Simulation summary

Compound	Space group	Case	Functional	Remark	Result	measured
Al1 N1 Zr3	Cmcm	-	r2SCAN	-	V/N 17.5 Å³/atom	-
Ag3 Cd2 In13 Ni6	P3m1	-	r2SCAN	-	bulk modulus K 88 GPa	-
Mg2 O4 Th1	P4/nmm	-	r2SCAN+U	-	formation energy -3.44 eV/atom	-
As5 B4 Ga1	I-4	-	r2SCAN	-	bulk modulus K 122 GPa	-
Be2 P4 Si1 Sn1	I-4	-	r2SCAN+rVV10	-	V/N 18.1 Å³/atom	-
Hg1 Mg1 O2	R-3m	-	r2SCAN	-	net spin moment 0.00 μB/atom	-
Co2Si-type distrontium germanide	-	(111) surface plane	r2SCAN	-	ΔE_ads of undissociated CH4 at the r²SCAN level -0.17 eV	-
Ca4 O9 Ta2	P-3c1	-	G0W0 from r2SCAN	-	calculated G0W0 band gap 7.05 eV	-
Co2 Ga4 Ge1 Zn1	P42/m	-	rev-vdW-DF2	-	calculated density 6.47 g/cc; energy relative to competing phases 395 meV/atom; DOS at EF 0.65 per eV per atom	-
Ca1 La1 Pb6	Fm-3m	-	r2SCAN	-	net spin moment 0.00 μB/atom	-
CrSi (chromium monosilicide)	P4/nmm	Sb at infinite dilution	r2SCAN	-	enthalpy of solution of Sb 2.47 eV; enthalpy of solution of Sb at saturation 2.62 eV; lattice volume change per dissolved antimony atom 10.1 Å³; ΔH_sol(saturation) − ΔH_sol(elemental reference) 0.15 eV	-
Ba2 Bi2 I1 Sr2	R-3m	-	r2SCAN+rVV10	-	formation energy -1.26 eV/atom	-
Pt2 Re1 W1	Pmm2	-	r2SCAN	-	G 151 GPa; Young modulus 394 GPa	-
Cu15O16	P-1	-	r2SCAN+U+rVV10	-	net spin moment 0.00 μB/atom	-
CdI2-type magnesium chloride	-	-	r2SCAN+rVV10	-	calculated density 2.39 g/cc; energy relative to competing phases -1445 meV/atom; cohesion energy 3.71 eV/atom	MgCl2 (R-3m): density = 2.4 g/cm³, cohesive energy = 247 kcal/mol (total bonding energy per mole of formula units)
Re2 Rh3 Ta1	P2/c	-	r2SCAN	-	rms group velocity of electrons at the Fermi energy 4.52 10⁵ m/s	-
Ga1 Pd1 Pt1	Pnma	(210) surface plane	r2SCAN	-	ΔE_ads of undissociated CH4 at the r²SCAN level -0.12 eV	-
La1 Li3 Sb2	P-3m1	element: Sb	r2SCAN, calibrated	-	¹²¹Sb Mössbauer isomer shift 1.50 mm/s	-
Ba1 Hf6 N8	P-31m	(0001) surface plane	r2SCAN	may be polar	surface energy per unit area 1.00 J/m2	-
CuCrO4	P-1	(001) surface	r2SCAN+U+rVV10	may be polar	surface energy per unit area 1.21 J/m2	-
Al7 Ca5 Cu16 La1	Cm	-	r2SCAN	-	G 31 GPa; Young modulus 81 GPa	-
Ag3 Ga1 K1 O12 Ta3	P21/m	-	r2SCAN	-	V/N 11.7 Å³/atom	-
ZrTaC2	P63/mmc	-	r2SCAN	-	G 132 GPa; Young modulus 343 GPa	-
Ir1 Pd12 Pt3 Sb16	P-3m1	-	r2SCAN	-	formation energy -0.41 eV/atom	-
antiperovskite Ca3SnO	Pm-3m	-	HSE06	-	calculated electronic band gap 0.37 eV	-
ZnBe4Te5	R3m	-	r2SCAN	-	net spin moment 0.00 μB/atom	-
Na3VO4 (sodium orthovanadate)	I-42m	-	r2SCAN	-	V/N 14.6 Å³/atom	-
Cl6 Li3 Lu1	C2	-	HSE06	-	calculated electronic band gap 6.85 eV	-
Mg1 O8 Zn7	P3m1	-	HSE06	-	net spin moment 0.00 μB/atom	-
K1 Li2 O24 Si8 Ti4	P-1	-	r2SCAN	-	bulk modulus K 57 GPa	-
Nb35WN18	Cm	-	r2SCAN	-	formation energy -1.03 eV/atom	-
Ta3RhGe2C	Fd-3m	-	PBEsol	-	V/N 14.1 Å³/atom	-